Calculated properties

LAK ΔSCF on r²SCAN geometries gives a Zn atom (neighbours O at 1.88, 1.88 and 2.00 Å; nearest metal Ga at 3.11 Å; 2.64 Å from the defect) at interstitial H (charge +1; as a hydroxyl; nearest metals Zn at 2.6 Å, In at 2.6 Å, In at 2.7 Å, Ga at 3.4 Å and Ga at 3.4 Å) in a-InGaZnO4 model prepared by cooling at 270 K/ps (remark: not checked against measurements; a learned potential made the glass; without the cell's charged background, about 0.2 eV higher per unit of positive charge) a core-level Zn 2p binding-energy shift (relative to its element's mean in the defect-free film) of 0.53 eV.